rhombohedral In2AlGaO6 in R3, No. 146, neutral aluminum vacancy defect, 40-atom supercell; DFT-PBE; net magnetic moment of the simulation cell (spin only): 3 μ_B; largest atomic spin magnetic moment: 0.352 μ_B
wurtzite AlN in P63mc, C substituting for N, under -0.5% of biaxial strain in the (0001) plane, 5.56% C; vdW-DF-cx (remark: doubtful); net magnetic moment of the simulation cell (spin only): 1 μ_B